DFT results

crystal; space group; system; theory; E_strain [meV per atom]; applied uniaxial stress (σ > 0 for tension) [GPa]
ScInN2; P-4m2; +2.4% uniaxial strain along [001], other dimensions held; GGA-PBEsol; 4.032; 3.951